Simulation summary

Within PBE, O substituting for N in Ta2CN (P3m1) (under -3% of biaxial strain in the (0001) plane, 25% O) is found to have a DOS within ~0.4 eV of E_F of 0.458 states/eV per atom.
A neutral Ti vacancy (site 1 of 2) in HfTi2WSi8 (Pm) (24-atom cell) was studied in LDA, where its DOS within ~0.4 eV of E_F equals 0.312 states/eV per atom.
Within LDA, Re_W in NbWS2Te2 (P-6m2) (substitution level 1/4) (remark: doubtful: the cells may differ in a second way, such as a distortion that only some of them made, so their differences needn't come from the stated change) is found to have a DOS within ~0.4 eV of E_F of 0.584 states/eV per atom.
Bi substituting for Se (next to 1 Sn and 2 Ti) in a sheet of TiSnSe4 (6.25% Bi) was studied in PBE, where its DOS within ~0.4 eV of E_F equals 0.321 states/eV per atom.
KSnO3 (potassium tin oxide) (P4mm) was studied in PBEsol (remark: doubtful), where its DOS within ~0.4 eV of E_F equals 0.732 states/eV per atom.
HfNb2CN2 (P-3m1) was studied in PBE, where its DOS within ~0.4 eV of E_F equals 0.366 states/eV per atom.
Within PBE, C_N in zirconium nitride (I4/mmm) (12.5% C-doped, under -3% (001) epitaxial strain) is found to have a DOS within ~0.4 eV of E_F of 0.300 states/eV per atom.
Within PBE, Hf2Zr2C3 (hafnium zirconium carbide) (R3m) is found to have a DOS within ~0.4 eV of E_F of 0.363 states/eV per atom.
V_Al^0 (next to 6 Al and 6 Co) in Co2Al5 intermetallic (P6_3/mmc) (supercell size: 28 atoms) was studied in rev-vdW-DF2, where its DOS within ~0.4 eV of E_F equals 0.430 states/eV per atom.
Sb_Te in PtSeTe (P3m1) (substitution level 1/9) was studied in PBE+D3(BJ), where its DOS within ~0.4 eV of E_F equals 0.307 states/eV per atom.
Within SCAN, Bi_Si (next to 4 Mo, 2 Si and 4 W) in W2Mo3Si3 (tungsten molybdenum silicide) (Ibam) (Bi doping level: 16.7%) is found to have a DOS within ~0.4 eV of E_F of 0.606 states/eV per atom.
Within PBE, Ti_V^0 in TiVCo2Si2 (titanium vanadium cobalt silicide) (Pmn2_1) (supercell size: 24 atoms) is found to have a DOS within ~0.4 eV of E_F of 0.785 states/eV per atom.
Si substituting for P (site 3 of 6) in TaNbP2 (Cm) (1 in 18) was studied in PBEsol, where its DOS within ~0.4 eV of E_F equals 0.293 states/eV per atom.
Cl_N in Hf2CN (P4/mmm) (substitution level 1/8) was studied in PBE, where its DOS within ~0.4 eV of E_F equals 0.234 states/eV per atom.
Ta3SiGe5 (C2) was studied in PBEsol, where its DOS within ~0.4 eV of E_F equals 0.317 states/eV per atom and its energy relative to the composition-weighted average of TaSi2 and TaGe2 in their P6222 forms equals 10.54 meV/atom.
Pb substituting for Al in TiNb4AlC2 (P-6m2) (1 in 4) was studied in PBE (remark: doubtful: the cells may differ in a second way, such as a distortion that only some of them made, so their differences needn't come from the stated change), where its DOS within ~0.4 eV of E_F equals 0.690 states/eV per atom.
Hf_Sc in ScZn3 intermetallic (P6_3/mmc) (Hf doping level: 25%) was studied in PBEsol, where its DOS within ~0.4 eV of E_F equals 0.446 states/eV per atom.
HfCoNiSi2 (hafnium cobalt nickel silicide) (I-4m2) was studied in PBEsol, where its DOS within ~0.4 eV of E_F equals 0.628 states/eV per atom, its near-E_F spin polarization equals 1.05 % and its maximum site-projected spin moment equals 0.368 Bohr magnetons.
Within r2SCAN, a vanadium-on-tantalum substitution in TaWSi4 (tantalum tungsten silicide) (Cmmm) (substitution level 1/6) is found to have a DOS within ~0.4 eV of E_F of 0.244 states/eV per atom.
A 2D slab of VTeSe was studied in LDA (VWN), where its DOS within ~0.4 eV of E_F equals 0.765 states/eV per atom, its near-E_F spin polarization equals -6.66 % and its maximum site-projected spin moment equals 0.469 Bohr magnetons.
A neutral Si-on-Pb antisite (next to 1 Si) in a sheet of Pb3SiC2 (24-atom cell) was studied in PBEsol, where its DOS within ~0.4 eV of E_F equals 0.326 states/eV per atom.
Within optB88-vdW, W2AlN (tungsten aluminum nitride) (P6_3/mmc) is found to have a DOS within ~0.4 eV of E_F of 0.551 states/eV per atom.
C_i^0 in lutetium nickel borocarbide (I4/mmm) (supercell size: 30 atoms) was studied in PBE, where its DOS within ~0.4 eV of E_F equals 0.365 states/eV per atom.
Within PBEsol, V_Ti^0 in TiTaW intermetallic (Imma) (supercell size: 36 atoms) is found to have a DOS within ~0.4 eV of E_F of 0.812 states/eV per atom.